Calculated properties

With DFT (r2SCAN), we obtain for CaAgAs in P-62m a shear modulus of 41 GPa and a Young's modulus of 101 GPa.
Calculations on NaFeP in P4/nmm with DFT (r2SCAN) yield a shear modulus of 38 GPa and a Young's modulus of 91 GPa.
With DFT (r2SCAN), we obtain for BaPt4Se6 in C2/m a shear modulus of 19 GPa and a Young's modulus of 50 GPa.
Calculations on rhombohedral potassium metaniobate in R3m with DFT (r2SCAN) yield a shear modulus of 40 GPa and a Young's modulus of 109 GPa.
With DFT (r2SCAN), we obtain for Sc3Si5 in P-62m a shear modulus of 79 GPa and a Young's modulus of 188 GPa.
Calculations on Ba2GaAl3Si4 in P-4m2 with DFT (r2SCAN) yield a shear modulus of 20 GPa and a Young's modulus of 53 GPa.
Calculations on VWPt2 in Pmm2 with DFT (r2SCAN) yield a shear modulus of 148 GPa and a Young's modulus of 380 GPa.
With DFT (r2SCAN), we obtain for WC-type ruthenium monoboride a shear modulus of 193 GPa and a Young's modulus of 484 GPa.
Calculations on NaLaCr2O8 in I-4 with DFT (r2SCAN) yield a shear modulus of 30 GPa and a Young's modulus of 79 GPa.
Calculations on BaNiGe3 in I4mm with DFT (r2SCAN) yield a shear modulus of 46 GPa and a Young's modulus of 115 GPa.
Calculations on Gd4CBi2 in I4/mmm with DFT (r2SCAN) yield a shear modulus of 30 GPa and a Young's modulus of 77 GPa.
With DFT (r2SCAN), we obtain for LuAgSn in P-62m a shear modulus of 44 GPa and a Young's modulus of 111 GPa.
Calculations on ZrSiO in P4/nmm with DFT (PBE) yield a shear modulus of 110 GPa and a Young's modulus of 272 GPa.
With DFT (r2SCAN), we obtain for La3Ru4Sn4 in I-43m a shear modulus of 33 GPa and a Young's modulus of 89 GPa.
Calculations on V3Re2Ru2Al in R-3m with DFT (r2SCAN) yield a shear modulus of 145 GPa and a Young's modulus of 369 GPa.
Calculations on Y4Cu3Al5 in C2/m with DFT (r2SCAN) yield a shear modulus of 54 GPa and a Young's modulus of 134 GPa.
Calculations on PbEuSe2 in P4/mmm with DFT (r2SCAN) yield a shear modulus of 28 GPa and a Young's modulus of 70 GPa.
Calculations on aluminium orthoborate in C2/c with DFT (r2SCAN) yield a shear modulus of 190.6 GPa.
Calculations on VRhGe in Pnma (nonmagnetic calculation) with DFT (r2SCAN) yield a shear modulus of 76 GPa and a Young's modulus of 202 GPa.
Calculations on cubic nickel disulphide with DFT (PBE) yield a shear modulus of 39 GPa and a Young's modulus of 104 GPa.
Calculations on Re4CoOs2Ir in Amm2 with DFT (r2SCAN) yield a shear modulus of 237.4 GPa and a Young's modulus of 593 GPa.
Calculations on Cs2GeTeO6 in P-31c with r2SCAN+rVV10 yield a shear modulus of 22.2 GPa and a Young's modulus of 54.6 GPa.
With r2SCAN+rVV10, we obtain for rock-salt barium monotelluride in Fm-3m a shear modulus of 19 GPa and a Young's modulus of 47 GPa.
Calculations on MgTi2B2N2 in R-3m with DFT (PBE) yield a shear modulus of 171 GPa and a Young's modulus of 406 GPa.